We ran HISS on RbCrSe₂ [#160] and found that its theoretical electronic band gap is 1.91 eV.
We ran r2SCAN+D3(BJ) on RbHS (rubidium hydrosulfide) [#63] (-1% isotropic strain within the (001) plane) and found that its atomic volume is 24.8 Å3/atom.
We ran WC on CrB-type YGe (-1.6% isotropic strain within the (001) plane) and found that its mean density of states in a window of roughly ±0.2 eV centred on EF is 0.537 states/eV per atom and its average vF is 4.327 10⁵ m/s.
We ran r2SCAN meta-GGA on Au₃VSe₄ [#215] (-0.75% isotropic strain within the (110) plane) and found that its atomic volume is 27.0 Å3/atom.
We ran DFT (PBEsol) on TiCoAgCu [#99] and found that its atomic volume is 13.5 Å3/atom.
We ran DFT (PBEsol) on TiTaWAl [#216] and found that its average vF is 1.995 10⁵ m/s, its Voigt–Reuss–Hill shear modulus is 61.59 GPa, its E_Hill is 166.9 GPa, its elastic tensor component C11 is 234.3 GPa, its elastic tensor component C12 is 169.9 GPa and its elastic tensor component C44 is 94.95 GPa.
When ZrNbWPd [Immm] (+2% uniaxial strain along [010]) is calculated with DFT (PBEsol) (remark: without LO-TO splitting), the highest phonon wavenumber at q = 0 (without LO–TO splitting) is 244 cm-1.
We ran MACE-MPA-0 (machine-learned potential) on ordered In₀.₅Ga₀.₅P₀.₅Sb₀.₅ [#156] and found that its lowest zone-centre optic mode frequency (negative when imaginary) is 50.92 cm-1.
When ordered Ba₀.₅Sr₀.₅HfO₃ [#146] is calculated with DFT (PBEsol), the atomic volume is 15.1 Å3/atom.
We ran optB86b-vdW on MoC [P21/m] and found that its theoretical electronic band gap is 0.00 eV. In the lab, MoC (phase not stated) shows a band gap of 0 eV (a metal, no gap).
When MgIn₂ [#155] is calculated with PET-OMAD-S (machine-learned potential), the ΔHf is -0.05 eV per atom.
We ran HSE06 hybrid DFT on TaRh₂Al [#123] (fixed WRh₂Al cell) and found that its lowest zone-centre optic mode frequency (negative when imaginary) is 138.4 cm-1.
We ran B1WC on ordered Cd₀.₂₅Mg₀.₇₅S₀.₅Te₀.₅ [#6] and found that its theoretical minimum vertical band gap is 1.830 eV.
When VHf₂S₂Se₄ [#5] (fixed SnHf₂S₂Se₄ cell) is calculated with BEEF-vdW, the mean density of states in a window of roughly ±0.2 eV centred on EF is 0.375 states/eV per atom, the near-EF spin polarization is 90.59 % and the highest spin moment of any atom is 1.328 μ_B.
When NbPt₃ [#194] is calculated with HSE06 hybrid DFT (remark: doubtful: it includes the strain energy of another functional's geometry), the ΔHf is -0.79 eV per atom.
We ran N12 on AgCuIn₂Te₄ [#121] (+2% isotropic strain within the (001) plane) and found that its theoretical electronic band gap is 0.00 eV.
When Zn₅Al₂S₈ [#119] is calculated with HISS, the theoretical minimum vertical band gap is 4.134 eV.
We ran AM05 on MgAl₃ [#139] (fixed VAl₃ cell) and found that its theoretical electronic band gap is 0.00 eV.
We ran r2SCAN meta-GGA on CdSiBr₆ [#148] and found that its static k value is 16.3.
When SrPbFeTaO₆ [#216] is calculated with PET-OMat-S (machine-learned potential) (remark: not the ground state), the atomic volume is 12.6 Å3/atom.
We ran r2SCAN meta-GGA on Co₂NiAl [#123] and found that its D_calc is 7.511 g/cc, its ⟨dNN⟩ is 2.424 Å, its mean separation ⟨d⟩ between nickel and its 12 closest neighbors is 2.521 Å and its mean separation ⟨d⟩ between cobalt and its 12 closest neighbors is 2.521 Å.
When CsRbSe [P42/mmc] is calculated with PET-OMat-S (machine-learned potential), the elastic tensor component C44 is 3.78 GPa, the ν (Hill average) is 0.322, the longitudinal sound velocity vl (polycrystalline) is 2.387 km/s, the transverse acoustic velocity vT in polycrystalline form is 1.222 km/s and the Debye temperature ΘD from the average sound velocity is 111.9 K.
When GaAlB3N5 [R3m] (+1.5% biaxial strain in the (0001) plane, other dimensions held) is calculated with DFT (PBEsol), the theoretical minimum vertical band gap is 3.460 eV.
We ran BEEF-vdW on AgInSn [#107] and found that its ΔHf is 0.04 eV per atom.